First-principles data

- CuNiO2, (100) slab, about 7 Å thick (on the ordered crystal's own axes), with Li for the outermost Cu: BEEF-vdW density of electronic states g(E) within roughly 0.2 eV on either side of the Fermi level 0.450 states/eV per atom, near-E_F spin polarization -74.94 %, highest spin moment of any atom 0.352 Bohr magnetons
- PdAgCu4Sn2 (Pm, #6): r2SCAN meta-GGA density of electronic states g(E) within roughly 0.4 eV on either side of the Fermi level 0.297 states/eV per atom
- ZrGe2O6 (C2/c, #15), Y atom occupying a Zr lattice site (Y_{Zr}), 1 in 4: r2SCAN meta-GGA cell length a 10.35 angstrom, b 9.428 angstrom, lattice constant c 5.667 angstrom, mean dopant-site bond length (CN = 6) 2.251 angstrom, relative change in mean atomic volume 2.019 %
- In7PAs4Sb2 (P1, #1), neutral As antisite on the In site (As_{In}) (site 4 of 7), 28-atom cell, from the pure elements: DFT (PBEsol) formation enthalpy 1.55 eV
- SrTcO3 (Imma), neutral Sr vacancy, 30-atom cell: HSE06 hybrid DFT density of electronic states g(E) within roughly 0.4 eV on either side of the Fermi level 0.493 states/eV per atom
- Ge8S3Se5 (Pm, #6), Sb atom occupying a S lattice site (Sb_{S}) (site 2 of 3), 1 in 6: r2SCAN meta-GGA calculated gap between the highest occupied and lowest unoccupied levels 0.000 eV
- L12 Pt3In, Hg atom occupying an In lattice site (Hg_{In}), 1 in 8: AM05 density of electronic states g(E) within roughly 0.4 eV on either side of the Fermi level 0.743 states/eV per atom
- CaNi3CuB (P6/mmm, #191), Ag atom occupying a Cu lattice site (Ag_{Cu}), 1 in 6: HSE06 hybrid DFT density of electronic states g(E) within roughly 0.4 eV on either side of the Fermi level 0.238 states/eV per atom